Calculated properties

With PBEsol, we obtain for As1 Ba1 I1 Se2 Sr3 in Pm a direction-averaged hole mass mh (harmonic mean) of 0.398 m0, a polycrystalline shear modulus in the Voigt-Reuss-Hill approximation of 22.34 GPa, a Young's modulus (Voigt–Reuss–Hill average) of 55.93 GPa, a highest Gamma-point phonon wavenumber of the calculated cell of 158.5 cm⁻¹, a formation energy referenced to the P2/m phases of Ba4AsSe2I and Sr4AsSe2I of 6.750 meV per atom and an isotropic Poisson ratio (VRH) of 0.252. Calculations on Nb1 Pt4 Zn3 in I4/mmm with PET-OMat-S (machine-learned potential) yield a polycrystalline shear modulus in the Voigt-Reuss-Hill approximation of 48.49 GPa, a Young's modulus (Voigt–Reuss–Hill average) of 133.7 GPa, a highest Gamma-point phonon wavenumber of the calculated cell of 225.0 cm⁻¹, a formation energy referenced to the P4/mmm phases of NbPt and ZnPt of 152.1 meV per atom, an isotropic Poisson ratio (VRH) of 0.378 and a vL (polycrystal) of 4.132 km/s. With SevenNet-l3i5 (machine-learned potential), we obtain for Au3 Pt1 in C2/m ((001) biaxial strain, ε∥ = +2.4%, ε⊥ = 0) a lowest zone-center optical phonon frequency (negative if imaginary) of 36.18 cm⁻¹. With PET-OMat-S (machine-learned potential), we obtain for Ca1 Pb1 Se2 in R-3m an enthalpy of formation of -1.28 eV atom⁻¹. Calculations on As1 Ba2 O1 S5 Sc1 in I4mm with PBEsol yield an average volume per atom of 21.2 Å3/atom. Calculations on Mo3 Ta1 W2 in Cmm2 with PBEsol yield a N(E) within ~0.2 eV of EF of 0.465 states/eV per atom, a polycrystalline shear modulus in the Voigt-Reuss-Hill approximation of 125.0 GPa, a Young's modulus (Voigt–Reuss–Hill average) of 326.6 GPa, an orientationally averaged unscreened plasma frequency of 7.088 eV, an orientation-averaged ρλ product of 8.245 10⁻¹⁶ Ω m² and an isotropic Poisson ratio (VRH) of 0.306. With BEEF-vdW, we obtain for Cl3 P1 Zn3 in Pm a direction-averaged hole mass mh (harmonic mean) of 0.421 m0. With HSE06, we obtain for Bi4 K1 Mg4 Rb3 in I4mm a calculated energy band gap of 0.88 eV. With PBEsol, we obtain for Cu1 Ga1 O6 W2 in R3 (-0.8% (0001) biaxial strain) a lowest zone-center optical phonon frequency (negative if imaginary) of -145.6 cm⁻¹. Calculations on AsVO4 in I41/amd with r2SCAN yield an average volume per atom of 11.9 Å3/atom. With r2SCAN, we obtain for ordered AgIn2.5Al0.5 in I4/mmm an average volume per atom of 22.2 Å3/atom. Calculations on Cu1 Ni1 Pt1 Sc1 in Pmmm with LDA yield an enthalpy of formation of -0.68 eV atom⁻¹. Calculations on Ca1 Ga2 in P63/mmc with BLYP yield an average volume per atom of 23.0 Å3/atom. Calculations on In1 Ir5 in P-62m with HSE06 yield a N(E) within ~0.2 eV of EF of 0.564 states/eV per atom. Calculations on LiBiOSe in P4/nmm (-0.75% biaxial strain in the (001) plane) with SevenNet-l3i5+D3(BJ) (machine-learned potential) yield an energy relative to the unstrained structure of 0.891 meV per atom and an average of the two in-plane principal stresses (tension taken as positive) of -1.100 GPa. With PBEsol, we obtain for 8H-ZnS ((11-20) biaxial strain, ε∥ = +1.6%, ε⊥ = 0) a low-frequency dielectric constant of 9.4. Experimentally, unstrained ZnS (phase not stated) has a static permittivity of 8.32.